Computed values

Compound & Symmetry & Case & Functional & Remark & Result & experiment \\
\hline
U$_{3}$H$_{2}$O$_{10}$ & P$\bar{1}$ & nitrogen replacing oxygen (NO) (site 5 of 5), substitution level 1/20 & SevenNet-l3i5 (machine-learned potential) & - & substitution energy 4.79 eV & - \\
CeOs2Si2 & I4/mmm & (100) surface, 6.2 Å film & PBEsol & - & work function 4.31 eV & - \\
zircon-type LuVO4 & I41/amd & Zn substituting for V, 1 in 6 & r2SCAN & - & theoretical widest gap near the Fermi level 2.333 eV; theoretical gap between filled and empty levels 0.000 eV & undoped LuVO4 (I41/amd): band gap 3.8 eV (single crystal) \\
barium copper oxide BaCu$_{2}$O$_{2}$ & I4$_{1}$/amd & manganese replacing copper (MnCu), substitution level 1/12 & r²SCAN+rVV10 & - & net spin moment of the cell 4 μB; largest spin moment on one atom 3.425 μB & - \\
Ni$_{2}$PdAu$_{3}$Zn$_{6}$ intermetallic & I4mm & - & SevenNet-0 (machine-learned potential) & - & bulk modulus 127 GPa & - \\
hafnium zinc nitride Hf$_{3}$Zn$_{3}$N & Fd$\bar{3}$m & zirconium replacing hafnium (ZrHf), substitution level 1/12 & PBEsol & - & density of states within about 0.4 eV of the Fermi level 0.586 states/eV per atom & - \\
tetragonal NbYO$_{4}$ & - & indium replacing yttrium (InY), substitution level 1/8 & PET-OMAD-S+D3(BJ) (machine-learned potential) & - & substitution energy 6.19 eV & - \\
Mg$_{2}$Y$_{3}$Sc intermetallic & - & thin (101)-oriented layer, ~14 Å thick ({301} of the parent tetragonal lattice) & BEEF-vdW & - & work function 3.40 eV & - \\
(11$\bar{2}$0) CuO$_{2}$Br surface & R$\bar{3}$m & slab thickness = 9.4 Å & r2SCAN & - & density of states within about 0.2 eV of the Fermi level 0.533 states/eV per atom; spin polarisation near the Fermi level -13.03 %; largest spin moment on one atom 0.669 μB & - \\
EuGa$_{2}$Al$_{2}$ intermetallic & I4/mmm & (100) surface, slab thickness = 8.4 Å & HSE06 & - & work function 3.89 eV & - \\
barium lead fluoride Ba$_{2}$PbF$_{6}$ & Immm & - & r2SCAN & - & bulk modulus 67 GPa & - \\
Zr6TiVN2 & Cm & - & r2SCAN & - & volume 18.0 Å³/atom & - \\
Ru$_{3}$RhPt intermetallic & P3m1 & - & TM & doubtful: it includes the strain energy of another functional's geometry & energy of formation 0.03 eV/atom & - \\
indium selenide In$_{2}$Se & Cmcm & (001) surface, slab thickness = 9.0 Å & r2SCAN & - & mean distance to the nearest neighbour 2.849 Å; distance between the film's outermost nuclei 6.459 Å; shortest distance between two atoms 2.799 Å & - \\
tetragonal scheelite VBiO$_{4}$ & - & nickel replacing vanadium (Ni$_{\mathrm{V}}$), substitution level 1/4 & r²SCAN+rVV10 & - & substitution energy 9.07 eV & - \\
CaMgYZn intermetallic & - & thin (110)-oriented layer, ca. 10 Å thick & PBEsol & - & work function 3.21 eV & - \\
zinc aluminum selenide ZnAl$_{2}$Se$_{4}$ & I$\bar{4}$2m & tin replacing aluminum (SnAl), substitution level 1/10 & r2SCAN & - & net spin moment of the cell 0.995 μB; largest spin moment on one atom 0.166 μB & - \\
(11$\bar{2}$0) TaHfSi$_{2}$C$_{4}$ surface & P3m1 & slab thickness = 4.9 Å & r²SCAN+SOC & doubtful: it includes the strain energy of another functional's geometry & surface energy 2.01 J/m2 & - \\
BaMgAgGa intermetallic & R3m & (11$\bar{2}$0) surface, slab thickness = 9.4 Å & TM & - & work function 3.24 eV & - \\
titanium silicide TiSi$_{2}$ & P3$_{2}$12 & palladium replacing silicon (PdSi), substitution level 1/18 & BLYP & - & density of states within about 0.4 eV of the Fermi level 0.533 states/eV per atom & - \\
rubidium strontium antimonide RbSrSb & P4/nmm & (100) surface, slab thickness = 11.2 Å & TASK & - & ionization energy 2.74 eV & - \\
LuOBr & - & tellurium replacing bromine (TeBr) in a sheet, 12.5% Te substitution & HSE06 & doubtful & net spin moment of the cell 1 μB; largest spin moment on one atom 0.639 μB & - \\
Co & R$\bar{3}$m & - & PBEsol & - & density of states within about 0.4 eV of the Fermi level 1.091 states/eV per atom; spin polarisation near the Fermi level -67.32 %; largest spin moment on one atom 1.805 μB & Co (phase not stated): ordered moment 1.71 μB (for Co, net of 3d and 4s parts, neutron diffraction) \\
PbBeMgGeP$_{4}$ & I$\bar{4}$ & - & PET-OMat-S (machine-learned potential) & - & volume 21.9 Å³/atom & - \\
CsBF$_{4}$ & Pnma & - & r2SCAN & - & energy of formation -3.26 eV/atom & formation enthalpy -1887.8 kJ/mol (298 K) \\
Ga5Sb2AsSe3 & Pmm2 & - & HSE06 & - & density 5.032 g/cm³; mean distance to the nearest neighbour 2.454 Å; lattice constant a 4.099 Å; lattice constant b 12.33 Å; lattice constant c 5.904 Å; mean distance from As to its 4 nearest neighbours 2.477 Å & - \\
SrNb$_{6}$Sn$_{6}$ intermetallic & P6/mmm & neutral strontium antisite on the tin site (SrSn) (site 3 of 3), 26 atoms per supercell & r2SCAN & - & density of states within about 0.4 eV of the Fermi level 0.530 states/eV per atom & - \\
CuTa2O6 & Immm & - & EV93 & - & largest spin moment on one atom 0.613 μB & - \\
CdZn3Se2Te2 & P3m1 & (11-20) surface, 6.3 Å film & HISS & doubtful: it includes the strain energy of another functional's geometry & surface energy 0.24 J/m2 & - \\
HfMoGa$_{6}$ intermetallic & P4/mmm & titanium replacing hafnium (TiHf), substitution level 1/4 & r²SCAN+D3(BJ) & - & substitution energy -0.03 eV & - \\
barium indium phosphide BaInP & Pnma & antimony replacing phosphorus (SbP), substitution level 1/8 & r²SCAN+D3(BJ)+SOC & doubtful: it includes the strain energy of another functional's geometry & substitution energy 0.38 eV & - \\
scandium cobalt hydride ScCoH$_{3}$ & Cmcm & (100) surface, slab thickness = 3.4 Å & r2SCAN & - & theoretical band gap 0.55 eV & - \\